Computed values

We ran HSE06 on Fe2NiSn (space group P4/mmm) and found that its calculated bandgap energy is 0.00 eV.
When Sr2MgBN3 (space group P4/mmm) is calculated with sX-LDA, the calculated bandgap energy is 0.80 eV.
We ran LDA (VWN) on wurtzite germanium carbide (space group P6_3mc) (-2.25% equibiaxial strain in (0001), other strain components zero) and found that its calculated bandgap energy is 2.18 eV.
We ran PBEsol on Nb4VC4 (space group I4/m) (with the lattice vectors of Nb4ZrC4) and found that its calculated bandgap energy is 0.00 eV.
When Cu3AsS3Se (space group Cm) is calculated with HSE06 (remark: doubtful), the calculated bandgap energy is 0.47 eV.
We ran MS-B86bl on Nb5V2 (space group I4/mmm) and found that its calculated bandgap energy is 0.00 eV.
We ran optPBE-vdW on wolframite-type scandium orthotantalate and found that its calculated bandgap energy is 4.14 eV.
When C7H13ClN2O5 (space group P2_1/c) (shear strain of +2.4% between the [001] and [010] directions) is calculated with PBE0, the calculated bandgap energy is 6.91 eV.
We ran PBEsol on Sn3SeTe2 (space group P-3m1) (with the lattice vectors of Ge3SeTe2) and found that its calculated bandgap energy is 0.00 eV.
We ran MS0 on Ni7AlGe2 (space group I4/mmm) (+0.75% equibiaxial strain in (001)) and found that its calculated bandgap energy is 0.00 eV.
When Y2Mn3RuSi4 (space group P-4m2) is calculated with PBEsol, the calculated bandgap energy is 0.00 eV.
We ran HSE06+D3(BJ) on C6N6Se3 (space group P2_1/m) and found that its calculated bandgap energy is 0.94 eV.